formula	space group	theory	remark	highest-frequency Γ mode without LO–TO splitting [1/cm]
La2Pt2Zn	Immm, no. 71	DFT-HSE06	without LO-TO splitting	167
lautite (AsCuS)	Pnma, no. 62	DFT-PBEsol	without LO-TO splitting	364